[r2SCAN meta-GGA] VZn2 (I4/mmm): volume = 13.8 Å³/atom
[r2SCAN meta-GGA] Al2Er6Ge7 (C2/m, No. 12): volume = 20.7 Å³/atom